Computed values

compound  symmetry  functional  G-modulus [GPa]  modulus of elasticity in tension [GPa]
Na₅Ca₃Pd  P-62m  r2SCAN  7  17
YTc₃Si₂  Cmcm  r2SCAN+rVV10  83  214
NaLiSi₂  C2/c  r2SCAN  14  36
RaMoO₄  P2₁/c  r2SCAN+U  21  53
NaTaO₃  R3c  r2SCAN  79  200
LaAlN2  I-42d  r2SCAN  60  157
Rb₂LiSi₄As₅Te₂  Cmc2₁  LDA  16  42
Lu₂AsTe  P6₃/mmc  r2SCAN+rVV10  53  132
Re₃Cu₃As₄  R-3  r2SCAN  45  122
Zr4O5N  P-42m  r2SCAN  125  321
rock-salt InTe  -  r2SCAN+rVV10  16  44
InTa₂AsSe₂  P-6m2  r2SCAN+rVV10  30  78